Computed values

| formula | symmetry | system | functional | remark | formation enthalpy [eV] |
|---|---|---|---|---|---|
| Ba4NiO6 | R-3c, rhombohedral | neutral Ni-site vacancy (V_{Ni}), relative to the pure elements, supercell of 44 atoms | r²SCAN+rVV10 | doubtful: it includes the strain energy of another functional's geometry | 5.66 |
| In3GaSe2S2 | Cm, monoclinic | neutral S self-interstitial (S_{i}), relative to the pure elements, supercell of 24 atoms | rVV10 | - | 0.95 |
| Si5C | Cmc21 | neutral C vacancy, 60-atom cell, C-rich | DFT-LDA | doubtful: it includes the strain energy of another functional's geometry | 0.16 |
| Y4RuIr | C2/c, monoclinic | neutral Ru-site vacancy (V_{Ru}), relative to the pure elements, supercell of 24 atoms | hybrid DFT (HSE06) | doubtful: it includes the strain energy of another functional's geometry | 2.02 |
| BaGaP2O8 | C2/m | neutral P interstitial, 36-atom cell, from the pure elements | MACE-MPA-0 (machine-learned potential) | - | -3.41 |
| MoCo8 | I4/mmm, tetragonal | neutral Mo-on-Co antisite defect (Mo_{Co}) (next to 10 Co and 2 Mo), 27-atom host supercell, Co-rich regime | MACE-MPA-0 (machine-learned potential) | - | 0.01 |
| Na8Cu5O10 | Cm, monoclinic | neutral Na-site vacancy (V_{Na}) (site 4 of 5), relative to the pure elements, supercell of 46 atoms | PET-OMat-S (machine-learned potential) | - | 1.48 |
| Ti2Rh9Zn | P4/mmm, tetragonal | neutral Ti-on-Zn antisite defect (Ti_{Zn}), relative to the pure elements, supercell of 48 atoms | DFT (r2SCAN) | - | -2.18 |
| Mo2P3As | Cm | neutral As vacancy, 36-atom cell, from the pure elements | DFT (PBEsol) | - | 2.94 |
| TaNb3AsP3 | Cm, monoclinic | neutral As-on-P antisite defect (As_{P}) (site 6 of 6), relative to the pure elements, supercell of 32 atoms | r²SCAN+SOC | - | 0.77 |
| Ca2Pd3AgAs4 | P-4m2, tetragonal | neutral As-on-Ag antisite defect (As_{Ag}), relative to the pure elements, supercell of 40 atoms | DFT (r2SCAN) | - | 0.93 |
| ScPd14Ag | P4/mmm, tetragonal | neutral Pd-site vacancy (V_{Pd}) (site 4 of 5), relative to the pure elements, supercell of 32 atoms | DFT (r2SCAN) | - | 1.21 |